DFT results

2H-CuGaO₂ (space group #194) | LDA (remark: doubtful: it includes the strain energy of another functional's geometry) | energy difference ΔE relative to Cmmm (form 1): -266.0 meV per atom